Calculated properties

triclinic Hf$_4$CN$_2$ (P-1) by DFT (r2SCAN) => lattice constant a 3.222 Å, length of lattice vector b 5.522 Å, c 6.191 Å, density ρ 13.19 g/cm³, ⟨d$_{NN}$⟩ 2.230 Å
orthorhombic Ti$_3$Pt$_3$Ge$_2$Si (Imm2) by DFT (r2SCAN) => lattice constant a 4.186 Å, length of lattice vector b 12.57 Å, c 5.924 Å, density ρ 9.614 g/cm³, ⟨d$_{NN}$⟩ 2.539 Å, minimum distance from Pt to its nearest neighbors 2.513 Å
orthorhombic TiTaCo$_5$Pt (Pmm2) by DFT (r2SCAN) => lattice constant a 3.607 Å, length of lattice vector b 3.659 Å, c 7.308 Å, density ρ 12.37 g/cm³, ⟨d$_{NN}$⟩ 2.522 Å
tetragonal Mn$_2$AlSi (I4/mmm), nonmagnetic calculation by DFT-PBEsol => lattice constant a 3.996 Å, c 5.651 Å, density ρ 6.071 g/cm³, ⟨d$_{NN}$⟩ 2.447 Å